Calculated properties

## tetragonal HfZrAl₂ (P4/mmm, No. 123)
r2SCAN results
average volume per atom: 18.9 A^3/atom

## LaScCu2Ga2 (P-3m1)
r2SCAN results
average volume per atom: 19.3 A^3/atom

## rhombohedral Rb₂Co₃AcF₁₂ (R-3, No. 148)
r2SCAN+U results
average volume per atom: 15.4 A^3/atom

## Ca2CrH6 (Fm-3m)
r2SCAN results
average volume per atom: 10.3 A^3/atom

## tetragonal Ni₄Pt₄Cu₅ (I4/m, No. 87)
r2SCAN results
average volume per atom: 12.5 A^3/atom

## InSnO2 (R-3m)
r2SCAN results
average volume per atom: 15.8 A^3/atom

## orthorhombic Mg₁₄ZnAl (Amm2, No. 38)
r2SCAN results
average volume per atom: 21.5 A^3/atom

## orthorhombic Ba₂Au₃Sn (Imm2, No. 44)
r2SCAN results
average volume per atom: 30.5 A^3/atom